## densified amorphous SiO2, one HF molecule, at one cell's lowest site, centred 2.53 Å from the nearest atom of the undisturbed glass, closest contact H to O 1.63 Å, at rest
r2SCAN+rVV10 results
remark: the glass is a bond-switching model
largest harmonic wavenumber of the guest species with the host immobilized: 3380 1/cm
rigid-host harmonic frequency ω of guest mode 2 (in descending order of frequency): 930 1/cm
3rd highest harmonic vibrational wavenumber of the guest in the rigid glass: 660 1/cm
4th highest guest harmonic frequency in the frozen-host approximation: 220 1/cm
5th highest guest harmonic frequency in the frozen-host approximation: 160 1/cm
6th highest guest harmonic frequency in the frozen-host approximation: 140 1/cm

## OSG (SiCOH) with two methyl groups per three Si atoms (modeled as Si27C18O45H54), one CH4 molecule, saddle-point configuration at the limiting constriction of one cell, centered 1.4 Å from the nearest atom of the unperturbed glass matrix, minimum contact distance 2.01 Å (H to H)
r2SCAN+rVV10 results
remark: the glass is a bond-switching model; what the saddle joins is unconfirmed; the barrier is only a lower bound for its path; one of the path's saddles is unconfirmed, so the barrier may be too low; a lower path may be missing
13th highest guest harmonic frequency in the frozen-host approximation: 170 1/cm
14th highest guest harmonic frequency in the frozen-host approximation: 150 1/cm